DFT results

hybrid DFT (HSE06) gives SrAg₂Te₂ (112̄0) (P3̄m1, #164) (9.3 Å thin film) an ionization energy of 4.87 eV.

DFT (PBEsol) predicts that SnSiGe₂ (101̄0) (P3̄m1, #164) (film thickness: 7.1 Å, termination: H) has an ionization energy of 4.47 eV.

HISS gives the (100) surface of AgZn2GaS4 (I-42m) (8.2 Å film) an ionization energy of 7.17 eV.

TASK gives chalcopyrite CuBSe₂ (110) (9.3 Å thin film) an ionization energy of 5.07 eV.

rVV10 predicts that a 2D sheet of CuV₂F₁₂ (P1̄, #2) (number of layers: 1) has an ionization energy of 8.28 eV.

rev-vdW-DF2 predicts that a 2D sheet of stibnite Sb₂S₃ (2 ML) has an ionization energy of 5.58 eV.

hybrid DFT (HSE06) predicts that SrZnO₂ (112̄0) (R3̄m, #166) (5.7 Å thin film) has an ionization energy of 5.24 eV.

DFT (r2SCAN) predicts that Cr₂InCl₆ (112̄0) (P3̄1m, #162) (12.4 Å thin film) has an ionization energy of 5.87 eV.

DFT (LDA) gives Nb incorporated on the Te sublattice in a sheet of ZrTeS₄ (1 out of 6) an ionization energy of 5.44 eV.

EV93 predicts that SnGe₃ (110) (Pmm2, #25) (film thickness: 10.6 Å, termination: H) has an ionization energy of 4.33 eV.

PBEsol+D3(BJ) predicts that a 2D sheet of CaBi₂S₄ (R3̄m, #166) (2 ML) has an ionization energy of 6.24 eV.

DFT (PBEsol) gives InGaAlP₃ (010) (Cc, #9) (5.9 Å thin film) an ionization energy of 5.30 eV.